Calculated properties

DFT-r2SCAN run on AlGaNiRu in Pmmm, #47, neutral vacancy on the Ga sublattice (V_{Ga}), supercell size: 32 atoms finished: mean outward NN displacement Δr around the defect = 0.004 Å, maximum host-atom displacement = 0.074 Å
DFT-r2SCAN run on TiNb2Ta2C5 in R3m, #160, neutral Ta-on-Nb antisite defect (Ta_{Nb}) (site 1 of 2), supercell size: 40 atoms finished: mean outward NN displacement Δr around the defect = -0.015 Å, maximum host-atom displacement = 0.016 Å
DFT-r2SCAN run on V3Mo in Fm-3m, neutral V vacancy (next to 4 Mo and 4 V), 32-atom cell finished: mean outward NN displacement Δr around the defect = -0.111 Å, maximum host-atom displacement = 0.117 Å
DFT-r2SCAN run on Hf3TiC2N2 in P4/mmm, neutral Ti vacancy, 32-atom cell finished: mean outward NN displacement Δr around the defect = 0.168 Å, maximum host-atom displacement = 0.171 Å